- Pr2BC2 (I4/mmm), (103) surface: r2SCAN meta-GGA WF 3.16 eV
- orthorhombic beryllium tantalum telluride (BeTaTe) (Cmcm, no. 63): r2SCAN meta-GGA average volume per atom 19.4 Å^3/atom
- CsSbP2S6 (P3): r2SCAN meta-GGA electronic contribution to the dielectric constant from r2SCAN 4.90
- body-centered tetragonal NbO₂(100) (I4₁/a, no. 88): r2SCAN meta-GGA WF 3.89 eV
- zinc-blende BeS, temperature: 300, grain: 20: Boltzmann equation in PET-MAD, on a structure that the potential relaxed and DFT didn't off-diagonal fraction κ_OD/κ_L at room temperature (phonon Boltzmann transport, MLFF) 0.62 %, four-phonon scattering fraction for heat-carrying phonons at room temperature (BTE, MLIP) 5.6 %, phonon MFP at 50% of cumulative κ_L at room temperature from the Boltzmann transport equation with an MLIP 203.1 nm, a-axis lattice thermal conductivity at room temperature (BTE, machine-learned potential) 162.87 W/(m·K), κ_L along b at room temperature (BTE, MLIP) 162.87 W/(m·K), lattice thermal conductivity κ_L in the c direction at room temperature from the phonon BTE with a machine learning interatomic potential 162.87 W/(m·K)
- orthorhombic tungsten molybdenum aluminum boride (WMoAlB₂) (Cmcm, no. 63): r2SCAN meta-GGA formation energy per atom -0.39 eV atom⁻¹
- chalcopyrite BeSnAs2 (I-42d): HSE06 hybrid DFT calculated minimum direct energy gap 1.55 eV
- cubic nickel aluminum silicide (NiAlSi) (F-43m, no. 216), spin-orbit: if heavy: r2SCAN meta-GGA r2SCAN square-wire resistivity ρ (w = 8 nm, T = 300 K, any SOC correction included) 15.6 uOhm cm
- Fr2Mg2(SO4)3 (P213): HSE06 hybrid DFT ε_s 6.9
- RbBiO3 (Pm-3m), compare: structure: PBEsol against the same structure relaxed again PBEsol total energy minus that of the lower structure in the attempt's report 98 meV/atom
- monoclinic lithium cobalt tantalum oxide (Li₃CoTa₂O₈) (C2/m, no. 12): r2SCAN+rVV10 average volume per atom 10.4 Å^3/atom
- rhombohedral C₂CoMgO₆ (R-3, no. 148): r2SCAN+U volumetric mass density 3.62 g/cm^3, ΔE vs. competing phases 0 meV/atom
- HfTi3Sn6O20 (Cmmm): TASK calculated band gap 2.83 eV
- Ag2TiS3 (P31m): HSE06 hybrid DFT calculated minimum direct energy gap 1.51 eV
- Cs4Hg3ZnGa4Te12 (C2/c): r2SCAN meta-GGA bulk modulus B 22 GPa
- tetragonal barium tin phosphide (BaSnP₂) (I-42d, no. 122), temperature: 600, bands: hse06, carriers: electrons, doping: 19: perturbation theory (r2SCAN) electronic dielectric constant supplied to AMSET 9.2